Simulation summary

- the gas-phase dissociation Mo(CO)2(PMe3)⁺ → Mo(CO)(PMe3) + CO⁺: ωB97M-V//ωB97X-D3(BJ) (remark: not checked against measurements) dissociation energy at 0 K 10.24 eV